[r²SCAN+rVV10] wurtzite-type AlN with scandium substituted on 27.1% of the cation sites, stress-free, one quasi-random Al35Sc13N48 cell, single domain: piezoelectric strain constant d33 = 15.6 pm/V, piezoelectric strain constant d31 = -5.8 pm/V, piezoelectric strain constant d15 = -2.5 pm/V, substrate-clamped piezoelectric response d33,f along c = 9.29 pm/V
[GGA-PBEsol] (Zn, Ta)-codoped w-AlN with Zn on 16.7% and Ta on 8.33% of cation sites, stress-free, one quasi-random Al36Zn8Ta4N48 cell, single domain (remark: the same calculation in r2SCAN+rVV10 missed its lab check): piezoelectric strain constant d33 = 7.7 pm/V, piezoelectric strain constant d31 = -3.0 pm/V, piezoelectric strain constant d15 = -3.2 pm/V, substrate-clamped piezoelectric response d33,f along c = 5.44 pm/V
[r²SCAN] (Mg, Ge)-codoped w-AlN with Mg on 12.5% and Ge on 12.5% of cation sites, stress-free, one quasi-random Al36Mg6Ge6N48 cell, single domain (remark: the same calculation in r2SCAN+rVV10 missed its lab check): piezoelectric strain constant d33 = 5.1 pm/V, piezoelectric strain constant d31 = -2.1 pm/V, piezoelectric strain constant d15 = -2.8 pm/V, substrate-clamped piezoelectric response d33,f along c = 3.90 pm/V
[r²SCAN+rVV10] ZrO2:Y (Pca2₁, Y on 12.5% of cation sites, 3.12% of O sites vacant for charge balance), dopants filling adjacent (010) cation planes in turn, stress-free, Zr28Y4O62 cell, single domain, axis 1 the long one and 3 along the polarization as counted from fluorite (remark: not checked against measurements; the polar phase is strongly distorted; functionals disagree widely): piezoelectric strain constant d33 = -0.1 pm/V, substrate-clamped piezoelectric response d33,f along c = -0.85 pm/V